DFT results

Within HSE, In-deficient site (V_In) with 2 H added, close to the a-HfO2/a-In3GaZn2O8 interface (a-In3GaZn2O8 side of interface 1, d = 3.2 Å) (remark: one site in one model; a metastable level; the glass itself may hold the carrier; this method missed its lab check) is found to have an E_t − E_v (0/-1), a-In3GaZn2O8 of 0.55 eV. Within r²SCAN, near-interface indium vacancy in a-Al2O3/a-In3GaZn2O8 (a-In3GaZn2O8 side of interface 1, d = 2.3 Å) (remark: one site in one model; the glass itself may hold the carrier; includes a wider rearrangement of the stack; the same calculation in HSE06 missed its lab check) is found to have an E_t − E_v (0/-1), a-In3GaZn2O8 of 0.60 eV and an E_t − E_v (-1/-3), a-In3GaZn2O8 of 0.98 eV.